Computed values

Crystal & Case & Method & Remark & Quadrupole coupling C_Q of ¹⁷O [MHz] \\
\hline
amorphous indium gallium zinc oxide with an atomic ratio of In:Ga:Zn = 2:1:1 & O atom (bonded to 4 In; 3.34 Å from the defect) at interstitial H (charge -1; as a hydroxyl; nearest metals Zn at 2.5 Å, Zn at 2.6 Å, In at 2.6 Å, In at 2.8 Å and Ga at 2.8 Å) & HSE06 on r²SCAN geometries & such values missed their lab check; a learned potential made the glass; metals trap two of the electrons, and in HSE06 such forms are almost never as stable as charge +1; includes a lasting rearrangement of the glass; the sign means little, as η is near 1 & 3.18 \\